{"formula": "adsorbed H2 on the hydroxylated (-111) surface of monoclinic HfO2, with 2.3 terminal and 2.3 bridging OH groups per nm²", "case": "molecular adsorbate, areal density 0.76 nm⁻²", "xc": "rev-vdW-DF2//r²SCAN+rVV10", "remark": "not checked against measurements", "electronic adsorption energy ΔE_ads, exothermic negative [eV]": -0.14}
{"formula": "H2O adsorbed on Rh(111) precovered with 7.9 O per nm²", "case": "1.01 nm² cell", "xc": "RPBE//rev-vdW-DF2", "remark": "the same calculation in rev-vdW-DF2 missed its lab check on clean surfaces; the layer rearranges into a higher form than its reference, and a lower one may exist; the search may have missed a lower arrangement of the layer", "adsorbate binding energy (negative = attractive) [eV]": 0.04, "adsorption energy difference from the bare surface (positive if weaker) [eV]": 0.11}
{"formula": "SiH(NMe2)3 adsorbed on amorphous Al2O3 with 7.2 F per nm²", "case": "molecular adsorbate, areal density 0.90 nm⁻²", "xc": "ωB97M-V//r²SCAN+rVV10", "remark": "not checked against measurements; one small patch, and a learned potential made the glass; the surface is metastable, as it has a lower form", "electronic adsorption energy ΔE_ads, exothermic negative [eV]": -2.05}
{"formula": "NO adsorbed on amorphous SiO2 with 4.1 Si-CH3 per nm²", "case": "coverage 0.69 per nm², intact", "xc": "r²SCAN+rVV10", "remark": "not checked against measurements; one small patch, and a learned potential made the glass; at best metastable, as a reacted form is lower in r2SCAN+rVV10", "electronic adsorption energy ΔE_ads, exothermic negative [eV]": -0.24}
{"formula": "atomic N adsorbed on bare MgO(100)", "case": "coverage 0.71 per nm²", "xc": "RPBE-D3//r²SCAN+rVV10", "remark": "not checked against measurements", "electronic adsorption energy ΔE_ads, exothermic negative [eV]": -1.02, "energy of adsorption from half an isolated N2 molecule [eV]": 4.03}
{"formula": "adsorbed H2S on bare Pd(111)", "case": "molecular adsorbate, areal density 0.95 nm⁻²", "xc": "vdW-DF2", "remark": "the same calculation in r2SCAN+rVV10 missed its lab check", "electronic adsorption energy ΔE_ads, exothermic negative [eV]": -0.63}
{"formula": "SiI4 adsorbed on the hydrogen-terminated Si0.5Ge0.5(100) surface with a (2×1) dimer reconstruction and a single H on each dimer atom", "case": "molecular adsorbate, areal density 0.82 nm⁻²", "xc": "rev-vdW-DF2//r²SCAN+rVV10", "remark": "not checked against measurements; one random arrangement of the alloy", "electronic adsorption energy ΔE_ads, exothermic negative [eV]": -0.46}
{"formula": "CF2 adsorbed on Si(111), with one Cl on each top Si atom", "case": "coverage 0.87 per nm², intact", "xc": "HSE06-D3//r²SCAN+rVV10", "remark": "not checked against measurements; at best metastable, as a reacted form is lower in r2SCAN+rVV10", "electronic adsorption energy ΔE_ads, exothermic negative [eV]": -0.11}